Computed values

diffusion of Cl along the fcc Rh Σ5 (210)[001] symmetric tilt GB was studied in RPBE (remark: the same calculation in r2SCAN missed its lab check), where its E_seg relative to the most stable bulk Rh site (negative = bound) equals -1.43 eV.